Simulation summary

Compound	Symmetry	System	Functional	Density of states within about 0.2 eV of the Fermi energy [states/eV per atom]
tetragonal Ba$_{2}$BiTaO$_{6}$	P4/mmm	external pressure of 12 GPa	LAK	0.092